{"compound": "ZrSnSi2O8", "space_group": "P2/c", "system": "2 + 2 superlattice", "method": "DFT-r2SCAN", "average distance d_avg from Zr to the 8 nearest atoms [Å]": 2.208, "average distance d_avg from Sn to the 8 nearest atoms [Å]": 2.202}